## Zr2Al2O7 glass, reaction Zr-O + H2 → Zr-H + H-O of one molecule with one Zr-O bond, at one 2.23 Å bond picked for a low transition state, with the attacked Zr bonded to 7 O, and the leaving O to 3 Zr at angles of 87° and 146° to the bond
r2SCAN+rVV10 results
remark: barely checked against measurements; a learned potential made the glass; other bonds change too; probably about 0.2 eV too low, to judge by coupled cluster on molecules; the search is unsure in glasses with a metal
barrier height ΔE‡ relative to the infinitely separated molecule and glass: 1.02 eV
ΔE‡ relative to the molecule's lowest minimum beside the bond: 0.39 eV

## initially bare Ta(110), after adsorbing 19.6 Cl per nm², reaction Cl(g) → Cl(surface), 0.92 nm² cell
RPBE//r2SCAN+rVV10 results
remark: r2SCAN+rVV10 missed its lab check; a rebuilt layer, which a real surface needn't reach
integral reaction energy at this coverage, averaged from zero coverage: -2.96 eV

## (110) surface of tungsten carrying 0.9 Cl per nm² on the terrace, etch step *WO + *Cl → WOCl(g) (the W is an adatom, and takes Cl from the terrace), 1.13 nm² cell
r2SCAN+rVV10 results
remark: the saddle may be that of another motion
transition-state Bader charge of the reacting W atom: 0.51 e
transition-state Bader charge of the reacting Cl atom: -0.65 e

## a-GaZnO (Ga:Zn = 1:5), O atom (bonded to 4 Zn; 3.88 Å from the defect) at interstitial H (charge +1; as a hydroxyl; nearest metals Zn at 2.4 Å, Zn at 2.6 Å, Zn at 3.1 Å, Ga at 3.1 Å and Zn at 3.1 Å)
HSE06 on r2SCAN geometries results
remark: such values missed their lab check; a learned potential made the glass
¹⁷O C_Q: 3.65 MHz